First-principles data

NbW3Mo2 intermetallic (space group Imma), (110) face, 8.1 Å thick film by HISS => work function 4.01 eV
In2Ga4Te5Se, As substituting for Te (As_Te) (site 3 of 5) in a sheet, sublattice concentration 1/15 by DFT-PBEsol (remark: doubtful) => work function 5.09 eV
NiAuIn4 intermetallic (space group P4/mmm), (101) face, 7.3 Å thick film by HSE12 => work function 4.13 eV
Sc2Pd2Ge (scandium palladium germanide) (space group C2/c), (100) face, 8.5 Å thick film by r2SCAN+D3(BJ)+SOC => work function 3.19 eV
IrPTe (space group Pbca) by r2SCAN0 => theoretical widest gap near the Fermi level 2.345 eV, theoretical gap between filled and empty levels 2.345 eV
Hg4S3Se (space group P3m1), neutral S vacancy (V_S) (site 1 of 6), 48-atom simulation cell, with respect to the elemental phases by DFT-HSE06 (remark: doubtful: it includes the strain energy of another functional's geometry) => formation energy 1.08 eV
Sc4HfAl2 (space group R-3m), (10-11) surface, 8.2 Å film by DFT-HSE06 => work function 2.82 eV
BaY2S3 (space group P-3m1) by MACE-MPA-0 (machine-learned potential) => formation energy -2.01 eV/atom
GdNiAl intermetallic (space group P-62m) by DFT-PBEsol => volume 17.8 Å³/atom
GaAl6PAs6 (space group R3m), neutral Al interstitial, 42-atom cell, from the pure elements by DFT-HSE06 (remark: doubtful: it includes the strain energy of another functional's geometry) => formation energy 3.37 eV
Mg4LaCu (space group P-62m), neutral La vacancy, 54-atom cell by HSEsol => density of states within about 0.4 eV of the Fermi level 0.525 states/eV per atom
UCuO4 (uranium copper oxide) (space group P2_1/c), (010) face, 9.9 Å thick film by MACE-MPA-0 (machine-learned potential) => surface energy 0.75 J/m2
MgNi3 (space group P-4m2), neutral Ni vacancy (12-fold site), 24-atom cell, Mg-rich by MS-B86bl (remark: doubtful: it includes the strain energy of another functional's geometry) => formation energy 1.16 eV
Pb3S2I2 (space group C2/m), (001) face, 16.2 Å thick film by DFT-PBEsol => electron affinity 3.88 eV
SnSiTe3 (space group P-1), Sb substituting for Sn (Sb_Sn), sublattice concentration 1/6 by DFT-PBEsol => substitution energy 0.54 eV
BiSbSeTe2 (space group Cm), sheet, 2 layers by r2SCAN+D3(BJ) (remark: doubtful) => ionization potential 5.69 eV